First-principles data

α-cristobalite SiO2(101) with 4.9 Cl per nm², etch step (*O)3SiCl + H2O(g) → (*O)2SiCl(OH) + *OH (H2O breaking the Si-O back bond), 1.63 nm² cell
functional: r2SCAN+rVV10
interatomic distance between the newly bonded Si and O atoms in the product: 1.63 Å
interatomic distance between the newly bonded O and H atoms in the product: 0.98 Å